monoclinic HfRe2S3Se2Te (Cm), (001) plane strained biaxially by -1.6% by r2SCAN+rVV10 → longest distance from Re to its first shell of neighbours 2.675 Å, strain normal to the (001) plane 1.122 %
monoclinic Nb2Re2S7Te (Pm), uniaxial strain ε = +0.5% along [010] by HSE06+D3 → longest distance from Re to its first shell of neighbours 2.661 Å, mean transverse strain -0.070 %
orthorhombic Mo2VReTe8 (Imm2), (010) plane strained biaxially by -1% by r2SCAN+rVV10 → longest distance from Re to its first shell of neighbours 2.687 Å, strain normal to the (010) plane 0.553 %
orthorhombic Mo3ReS6Te2 (Imm2), (010) plane strained biaxially by -1.5% by r2SCAN+D3(BJ) → longest distance from Re to its first shell of neighbours 2.402 Å, strain normal to the (010) plane 0.899 %
monoclinic SnReS4 (C2/m), at 4 GPa by r2SCAN+rVV10 → longest distance from Re to its first shell of neighbours 2.409 Å, change in volume -11.46 %